Computed values

- beta-MnNa2O7P2: r²SCAN+U calculated band-gap energy 3.76 eV
- Cu4Ga2MgSc [P4/mmm]: r2SCAN calculated band-gap energy 0.00 eV
- AsCs2Pt [Amm2]: HSE06 calculated band-gap energy 0.00 eV
- NiCoGeO4 [P4122]: HSE06 calculated band-gap energy 3.53 eV